{"formula": "Ga5Al3Te3Se5", "sg": "P3m1, No. 156", "case": "P = 1 GPa", "xc": "r2SCAN+D3(BJ)", "average electron effective mass [mₑ]": 0.47}
{"formula": "Ir2Co8NiRh", "sg": "C2", "xc": "MS-B86bl", "remark": "doubtful: it includes the strain energy of another functional's geometry", "formation energy [eV/atom]": 0.0}